{"formula": "freestanding HfO2 membrane with (110) faces and 6 cation layers, derived from the tetragonal P42/nmc polymorph", "case": "planes indexed using lattice constants 3.6, 3.6, 5.2 Å, after adsorption of 1 H2O on each face of the 26 Å² cell", "xc": "r2SCAN+rVV10", "remark": "not checked against measurements; it may have no barrier to the lower form; the bare film was held to its symmetry; sensitive to the arrangement of H; only metastable", "ionization potential change ΔI compared with the bare slab (bulk valence band top to vacuum level, both faces averaged) [eV]": -0.98}
{"formula": "vacuum-separated ZrO2 (100) slab containing 6 cation layers and constructed from the monoclinic structure (space group P21/c)", "case": "NH3 adsorbed on both faces, 1 per 28 Å² on each", "xc": "one-shot HSE06 on r2SCAN+rVV10 orbitals and geometries", "remark": "not checked against measurements; sensitive to the arrangement of H", "ionization potential change ΔI compared with the bare slab (bulk valence band top to vacuum level, both faces averaged) [eV]": -1.94}